First-principles data

Ti<sub>3</sub>Mo [P4/nmm] by SCAN+rVV10 (remark: doubtful) -> density of electronic states g(E) within roughly 0.2 eV on either side of the Fermi level 1.746 states/eV per atom
MoPd<sub>2</sub> [Immm] by LDA -> density of electronic states g(E) within roughly 0.2 eV on either side of the Fermi level 0.666 states/eV per atom, avg. Fermi velocity v<sub>F</sub> 4.688 10⁵ m/s
Ti<sub>4</sub>InSnC<sub>2</sub> [P-6m2], keeping the Ti<sub>4</sub>InAlC<sub>2</sub> lattice by r²SCAN -> density of electronic states g(E) within roughly 0.2 eV on either side of the Fermi level 0.358 states/eV per atom
BaLa<sub>2</sub>Ag [P4mm] by r²SCAN -> density of electronic states g(E) within roughly 0.2 eV on either side of the Fermi level 1.289 states/eV per atom, avg. Fermi velocity v<sub>F</sub> 2.705 10⁵ m/s, unscreened plasma energy averaged over polarisation directions 3.182 eV, basal-plane Drude plasma energy ħω_p 3.143 eV, free-carrier plasma energy in the c direction 3.260 eV, orientationally averaged ρλ figure of merit 18.26 10⁻¹⁶ Ω m²